Simulation summary

We ran mBJ on ordered CdTe0.5Se0.5 (space group P-4m2, tetragonal) and found that its directionally averaged hole effective mass (harmonic mean) is 0.348 mₑ.